Simulation summary

stannite ZnCu$_2$SiTe$_4$, neutral Zn vacancy ($\mathrm{V_{Zn}}$), Zn-rich
functional: r²SCAN+rVV10
E$_{form}$: 0.99 eV

Ba$_3$SiO$_5$ (I4/mcm, no. 140), neutral O vacancy ($\mathrm{V_{O}}$), site 16l at 0.13 0.63 0.34, O-rich
functional: r²SCAN
E$_{form}$: 6.17 eV

Ti$_3$LaBa$_2$O$_9$ (Cmmm, no. 65), neutral Ba vacancy ($\mathrm{V_{Ba}}$), Ba-rich
functional: r²SCAN+U
E$_{form}$: 3.55 eV

BiHo$_3$K$_4$Te$_8$ (R$\bar{3}$m, no. 166), neutral Bi vacancy ($\mathrm{V_{Bi}}$), Bi-rich
functional: r²SCAN+rVV10
E$_{form}$: 3.66 eV

Y6CN2 (C2/m), neutral Y vacancy, site 4i at 0.3 0 0.37, Y-rich
functional: r²SCAN+rVV10
E$_{form}$: 2.71 eV

Al$_3$Li$_4$Ge$_3$O$_{12}$I sodalite, neutral O vacancy ($\mathrm{V_{O}}$), O-rich
functional: r²SCAN
E$_{form}$: 4.51 eV

Mg6SnO8 (Fm-3m), neutral Mg vacancy, Mg-rich
functional: r²SCAN
E$_{form}$: 8.98 eV

FeBa$_2$F$_6$ (Cmce, no. 64), neutral Fe vacancy ($\mathrm{V_{Fe}}$), Fe-rich
functional: r²SCAN+U
remark: Another defect let the crystal relax to a form that is 7 meV per atom lower, so the crystal is unstable at 0 K, and these numbers are for the undistorted form
E$_{form}$: 1.42 eV